Crystal; Space group; System; Method; Conduction band minimum below the vacuum level [eV]
Pd1 Rb2 Se2(010) slab; Immm, orthorhombic; Se-terminated, with Rb2Pd beneath, from the bulk band edges; r2SCAN+rVV10; 3.85